First-principles data

With rev-vdW-DF2, we obtain for Si-terminated C49-TiSi2(021) slab with O in a subsurface interstitial position (axes a < c < b, 1.2 O atoms/nm², most stable site 2.37 to 4.73 Å deep) (remark: the real surface would probably be partly covered by its own adatoms) a lowest of the three O normal-mode frequencies in a rigid host of 319 1/cm, a middle of the three vibrational frequencies of O (host atoms fixed) of 488 1/cm and an O local vibrational mode (LVM) frequency, highest of three, host frozen of 600 1/cm.
Calculations on subsurface oxygen occupying an interstitial position in Rh(111) (least strongly bound atom of the O adlayer (14.2 nm⁻², 8 per cell), lowest-energy site at a depth of up to 2.15 Å, other adatoms remaining on the surface) with rev-vdW-DF2 yield a lowest of the three O normal-mode frequencies in a rigid host of 605 1/cm, a middle of the three vibrational frequencies of O (host atoms fixed) of 622 1/cm and an O local vibrational mode (LVM) frequency, highest of three, host frozen of 753 1/cm.
With rev-vdW-DF2, we obtain for subsurface oxygen occupying an interstitial position in Ti(0001) (1.9 × 10¹⁴ O atoms/cm², most stable position down to a depth of 2.15 Å) (remark: magnetic, but relaxed without spin) a lowest of the three O normal-mode frequencies in a rigid host of 486 1/cm, a middle of the three vibrational frequencies of O (host atoms fixed) of 494 1/cm and an O local vibrational mode (LVM) frequency, highest of three, host frozen of 498 1/cm.
Calculations on Al/Ru-terminated RuAl(110) with O in a subsurface interstitial position (1.3 × 10¹⁴ O atoms/cm², most stable position down to a depth of 2.15 Å) with rev-vdW-DF2 yield a lowest of the three O normal-mode frequencies in a rigid host of 276 1/cm, a middle of the three vibrational frequencies of O (host atoms fixed) of 333 1/cm and an O local vibrational mode (LVM) frequency, highest of three, host frozen of 543 1/cm.